DFT results

compound & system & method & remark & fraction of the band's vibrational character from the assigned motion [%] \\
\hline
α-cristobalite SiO₂(101) slab bearing 4.9 single silanols (≡Si-OH) per square nanometer of surface & band of the bend of OH bonded to Si (mixed with the Si-O stretch of OH bonded to Si; motion of the slab's own bonds; the higher in wavenumber of 2 such; one mode per cell) at the reacting site before the step O-MoOCl3* + H → O-MoOCl2* + HCl (earlier: MoOCl4 binds at O-H and loses Cl as HCl), 1.6 nm² surface cell & r2SCAN+rVV10 & - & 39 \\
β-Si₃N₄(0001) (NH₂: 6.0 nm⁻², NH: 6.0 nm⁻²) & band of the twist of NH2 bonded to Hf and Si (mixed with the rock of NH2 bonded to Hf and Si; one mode per cell) at the reacting site before the step N-Hf(NH2)(NEtMe)2* + NH3 → N-Hf(NH2)2(NEtMe)* + HNEtMe (earlier: Hf(NEtMe)4 binds at N-H and loses NEtMe as HNEtMe, then NH3 replaces the grafted group's NEtMe with NH2, releasing HNEtMe), 1.5 nm² surface cell & r2SCAN+rVV10 & - & 61 \\
Ru(0001), with a quarter layer of O in hcp hollows (2×2) & band of the bend of CH bonded to two C and Ru (mixed with the C-C stretch of CH bonded to two C and Ru; the 4th highest in wavenumber of 7 such; 6 modes per cell) at the reacting site after the step RuCp2 → Ru(C5H5)* + C5H5*, 1.0 nm² surface cell & r2SCAN+rVV10 & the product may have lower forms & 70 \\
hydroxylated monoclinic HfO₂(-111) slab carrying 2.3 bridging and 2.3 terminal OH groups per square nanometer & band of the bend of CH bonded to two C and Ru (mixed with the C-C stretch of CH bonded to two C and Ru; the highest in wavenumber of 4 such; one mode per cell) at the reacting site after the step O-H* + Ru(EtCp)(dmpd) → O-Ru(EtCp)* + Hdmpd (dmpd = 2,4-dimethylpentadienyl), 1.3 nm² surface cell & r2SCAN+rVV10 & the product may have lower forms & 33 \\